compound, case, theory, remark, result
amorphous HfO₂ surface with an OH density of 6.7 nm⁻², "chlorotrimethylsilane adsorbed, 1.19 nm² surface unit cell", transition-state theory on rev-vdW-DF2//r2SCAN+rVV10, not checked against measurements; one patch of a glass that a learned potential made, Arrhenius activation energy of molecular desorption (250 °C) 0.61 eV; log10 of the rate constant of molecular desorption in s⁻¹ (150 °C) 9.1; log10 of the rate constant of molecular desorption in s⁻¹ (250 °C) 10.5; log10 of the rate constant of molecular desorption in s⁻¹ (350 °C) 11.4; log10 of the rate constant of molecular desorption in s⁻¹ (450 °C) 12.0
clean Mo(110), "MoOCl4 adsorbed on a full inhibitor layer of 3-hexyne (bound by hexyne → C6H9* + ½ H2; 3.3 per nm²), less one molecule per cell,, 1.54 nm² surface unit cell", transition-state theory on r2SCAN+rVV10, not checked against measurements; with estimated vibrations, Arrhenius activation energy of molecular desorption (400 °C) 4.70 eV; log10 of the prefactor of molecular desorption in s⁻¹ (400 °C) 17.6; log10 of the rate constant of molecular desorption in s⁻¹ (250 °C) -27.8; log10 of the rate constant of molecular desorption in s⁻¹ (400 °C) -17.6; log10 of the rate constant of molecular desorption in s⁻¹ (550 °C) -11.2
amorphous SiO2 with 4.1 OH per nm², "RuO4 adsorbed on a full inhibitor layer of acetic acid (bound by AcOH + OH* → C2H3O2* + H2O; 3.4 per nm²), less one molecule per cell,, 1.45 nm² cell", transition-state theory on r2SCAN+rVV10, not checked against measurements; one patch of a glass that a learned potential made; the slab has a lower form; with estimated vibrations, Arrhenius activation energy of molecular desorption (250 °C) 0.43 eV; log10 of the prefactor of molecular desorption in s⁻¹ (250 °C) 15.4; log10 of the rate constant of molecular desorption in s⁻¹ (150 °C) 10.2; log10 of the rate constant of molecular desorption in s⁻¹ (250 °C) 11.2; log10 of the rate constant of molecular desorption in s⁻¹ (350 °C) 11.9
amorphous Si3N4 with 4.3 NH2 and 4.3 NH per nm², "tetraisopropoxohafnium adsorbed on a full inhibitor layer of acetylacetone (enol) (bound by Hacac + NH2* → C5H7O2* + NH3; 3.4 per nm²), less one molecule per cell,, 1.16 nm² cell", transition-state theory on ωB97M-V//r2SCAN+rVV10, not checked against measurements; crowded by its periodic images; one patch of a glass that a learned potential made; the slab has a lower form; with estimated vibrations, Arrhenius activation energy of molecular desorption (250 °C) 1.40 eV; log10 of the rate constant of molecular desorption in s⁻¹ (150 °C) 6.5; log10 of the rate constant of molecular desorption in s⁻¹ (250 °C) 9.7; log10 of the rate constant of molecular desorption in s⁻¹ (350 °C) 11.9
amorphous TiO2 with 4.1 OH per nm², "tetrakis(dimethylamido)hafnium adsorbed on a full inhibitor layer of butanethiol (bound by BuSH + OH* → C4H9S* + H2O; 2.7 per nm²), 1.46 nm² cell", transition-state theory on r2SCAN+rVV10, not checked against measurements; one patch of a glass that a learned potential made; with estimated vibrations, Arrhenius activation energy of molecular desorption (250 °C) 1.84 eV; log10 of the prefactor of molecular desorption in s⁻¹ (250 °C) 23.0; log10 of the rate constant of molecular desorption in s⁻¹ (150 °C) 1.1; log10 of the rate constant of molecular desorption in s⁻¹ (250 °C) 5.3; log10 of the rate constant of molecular desorption in s⁻¹ (350 °C) 8.1
amorphous Al2O3 with 7.2 OH per nm², "Mo(CO)6 adsorbed on a full inhibitor layer of ethanethiol (bound by EtSH + OH* → C2H5S* + H2O; 4.5 per nm²), 1.11 nm² cell", transition-state theory on r2SCAN+rVV10, not checked against measurements; one patch of a glass that a learned potential made; the slab has a lower form; with estimated vibrations, Arrhenius activation energy of molecular desorption (250 °C) 0.37 eV; log10 of the prefactor of molecular desorption in s⁻¹ (250 °C) 16.4; log10 of the rate constant of molecular desorption in s⁻¹ (150 °C) 12.0; log10 of the rate constant of molecular desorption in s⁻¹ (250 °C) 12.9
clean W(110), "(cyclopentadienyl)tris(dimethylamido)hafnium adsorbed on a full inhibitor layer of trimethylamine (bound by NMe3 → C3H8N* + ½ H2; 3.4 per nm²), less one molecule per cell,, 1.48 nm² surface unit cell", transition-state theory on r2SCAN+rVV10, not checked against measurements; with estimated vibrations, Arrhenius activation energy of molecular desorption (250 °C) 0.96 eV; log10 of the prefactor of molecular desorption in s⁻¹ (250 °C) 19.1; log10 of the rate constant of molecular desorption in s⁻¹ (150 °C) 7.6; log10 of the rate constant of molecular desorption in s⁻¹ (250 °C) 9.8; log10 of the rate constant of molecular desorption in s⁻¹ (350 °C) 11.3
clean Ru(0001), "(1-ethyl-1,4-cyclohexadiene)(ethylbenzene)ruthenium adsorbed on a full inhibitor layer of acetylacetone (enol) (bound by Hacac → C5H7O2* + ½ H2; 2.5 per nm²), 1.57 nm² surface unit cell", transition-state theory on optB88-vdW//r2SCAN+rVV10, not checked against measurements; with estimated vibrations, Arrhenius activation energy of molecular desorption (250 °C) 1.13 eV; log10 of the rate constant of molecular desorption in s⁻¹ (150 °C) 5.6; log10 of the rate constant of molecular desorption in s⁻¹ (250 °C) 8.2; log10 of the rate constant of molecular desorption in s⁻¹ (350 °C) 9.9
bare TiN(100), "MoCl5 adsorbed on a full inhibitor layer of pyrrole (bound by pyrrole → C4H4N* + ½ H2; 3.9 per nm²), less one molecule per cell,, 1.78 nm² cell", transition-state theory on optB88-vdW//r2SCAN+rVV10, not checked against measurements; with estimated vibrations, Arrhenius activation energy of molecular desorption (400 °C) 2.41 eV; log10 of the rate constant of molecular desorption in s⁻¹ (250 °C) -3.9; log10 of the rate constant of molecular desorption in s⁻¹ (400 °C) 1.3; log10 of the rate constant of molecular desorption in s⁻¹ (550 °C) 4.5
clean Cu(111), "tris(dimethylamino)(methyl)silane adsorbed, 0.88 nm² surface unit cell", transition-state theory on r2SCAN+rVV10, -, Arrhenius activation energy of molecular desorption (250 °C) 0.91 eV; log10 of the prefactor of molecular desorption in s⁻¹ (250 °C) 20.3; log10 of the rate constant of molecular desorption in s⁻¹ (150 °C) 9.4; log10 of the rate constant of molecular desorption in s⁻¹ (250 °C) 11.5; log10 of the rate constant of molecular desorption in s⁻¹ (350 °C) 12.9